With DFT (r2SCAN), we obtain for O adatom on CsCl-type RuAl(110), one per surface cell (slab supercell with a 101 Å² surface area per side) a mean Al-O bond length between added atoms and the substrate of 1.79 Å and a mean Ru-O bond length between added atoms and the substrate of 2.01 Å.